Calculated properties

Crystal, Symmetry, Case, Method, Result
triclinic Mg₄Ge₂SnSiN₈, P1, -, DFT (PBE), a 5.233 angstrom; b 5.590 angstrom; unit cell dimension c 6.709 angstrom; mass per unit volume 4.242 g/cc; avg. NN distance rNN 1.904 angstrom
monoclinic ZrPtS₄, P2/m, "ε_[010] = -3%, uniaxial", PBE+D3(BJ), a 5.685 angstrom; b 3.500 angstrom; unit cell dimension c 5.866 angstrom; mass per unit volume 5.901 g/cc; avg. NN distance rNN 2.442 angstrom; shortest bond length from Pt to its first coordination sphere 2.406 angstrom